| Compound | Method | Minimum atom–atom distance between film and substrate [Å] | Interface dipole potential [eV] |
|---|---|---|---|
| F-43m CdSe(100) on Fd-3m Si(100) | r2SCAN+rVV10 | 2.27 | 0.51 |